{"compound": "Ge₄S₂SeTe", "space_group": "No. 160", "system": "R3m atomic arrangement with 10% mixed pairs", "method": "PBEsol", "remark": "doubtful: it relaxed to a cell whose proportions differ from the given one's by over 8%", "density of states within about 0.4 eV of the Fermi energy [states/eV per atom]": 0.097, "energy relative to the R3m ordering with 20% unlike pairs [meV per atom]": 1.698}
{"compound": "TaCoNiGa", "space_group": "No. 216", "system": "with the lattice vectors of TaCoNiAl", "method": "BLYP", "density of states within about 0.2 eV of the Fermi energy [states/eV per atom]": 1.005, "average band velocity magnitude at EF [10⁵ m/s]": 2.213, "spin polarization around the Fermi energy [%]": -15.86, "largest local magnetic moment (spin contribution) [μB]": 0.350}